Simulation summary

r²SCAN+D4 predicts that (C4H6O4)(HCl)2 (No. 2) has a magnetic moment of 0.0 Bohr magnetons per atom.

r2SCAN predicts that AgF3 (No. 178) has a magnetic moment of 0.0 Bohr magnetons per atom.

r2SCAN gives Sr2SiSe4 (No. 11) a magnetic moment of 0.0 Bohr magnetons per atom.

HSE06 predicts that CsZn2InF6 (No. 225) has a magnetic moment of 0.0 Bohr magnetons per atom.

HSEsol predicts that BaZnS2 (No. 36) has a magnetic moment of 0.0 Bohr magnetons per atom.

r2SCAN predicts that Ba2Fe2O5 (No. 5) has a magnetic moment of 0.0 Bohr magnetons per atom.

r²SCAN+rVV10 gives Bi3Te3BrCl2 (No. 185) a magnetic moment of 0.0 Bohr magnetons per atom.

r2SCAN gives Ba2SrZr2O7 (No. 12) a magnetic moment of 0.0 Bohr magnetons per atom.